Simulation summary

r2SCAN+D3(BJ) gives Sn2TaS3TeSe2 (Cm) a volume of 25 Å³/atom.